Computed values

Task: estimate the r2SCAN+rVV10 result for the (100) surface of MgBeSn2As4 (I-4).
Answer: E_surf 1.0 J m-2

Q: What does DFT-PBEsol give for the (20-1) surface of Sc4Zn (C2/m)?
A: The E_surf is 1.3 J m-2.